Simulation summary

formula, case, functional, result
aqueous [Au(C3H4N2)(H2O)3]³⁺, "square planar, singlet, ligand bound by 1 ring N, protonated at ring N; ligand, in any protonation state: pyrazole", B3LYP-D4/C-PCM with no outer waters, Au–N(ring) distance 1.980 Å; shortest Au–O(water) distance 2.010 Å; greatest gold–oxygen bond length to an aqua ligand 2.039 Å
[Au(C6H5N3)(H2O)3]³⁺ in aqueous solution, "square planar, singlet, ligand bound by 1 ring N, protonated at ring N; ligand, in any protonation state: benzotriazole", B3LYP-D4/C-PCM with no outer waters, Au–N(ring) distance 1.982 Å; shortest Au–O(water) distance 2.014 Å; greatest gold–oxygen bond length to an aqua ligand 2.041 Å
[Au(C6H4N3)(H2O)]⁰(aq), "linear, singlet, ligand bound by 1 ring N; ligand, in any protonation state: benzotriazole", B3LYP-D4/C-PCM with no outer waters, Au–N(ring) distance 1.996 Å; d(Au–OH2) 2.094 Å
[Au(C3H4N2)(OH)]⁰(aq), "linear, singlet, ligand bound by 1 ring N, protonated at ring N; ligand, in any protonation state: pyrazole", B3LYP-D4/C-PCM with no outer waters, Au–N(ring) distance 2.029 Å; Au–OH bond length 2.007 Å